First-principles data

We ran ωB97M-V/SMD//B3LYP-D4 with no outer waters on [Ce(HO2)(H2O)6]²⁺ dissolved in water (distorted square antiprismatic, doublet, ligand bound by 1 O and 1 OH, protonated at coordinated O; ligand, in any protonation state: peroxide) and found that its Ce–O(ligand) WBI is 0.66, its Wiberg bond order from Ce to the ligand's OH is 0.28, its lowest Ce–OH2 Wiberg bond index is 0.28 and its max. WBI(Ce–OH2) is 0.30.